Simulation summary

Formula  Symmetry  System  Theory  Result
Sb2V2O7  Imma  -  PBE+U  unit-cell edge length a 7.159 Å; lattice parameter b 10.22 Å; lattice constant c 7.396 Å
InS  -  sheet, in-plane strain: +0.5%, biaxial  HSE06@PBE  ionization potential 6.2 eV
MnS2  Pnnm, #58  -  SCAN  magnetization M 0.0 μB per atom
TaV2O6  P4_2nm, #102  -  PBE+U  maximum local spin moment 1.860 μ_B